{"formula": "LiGaN", "sg": "P-3m1", "case": "gap: HSE06, wavelength: 225, period: 100, width: 30, height: 150", "xc": "Meep, on r2SCAN with the gap of HSE06", "polarization contrast ratio of the wire grid at a wavelength of 225 nm [dB]": 29.2, "wire grid polariser transmission at 225 nm [%]": 32}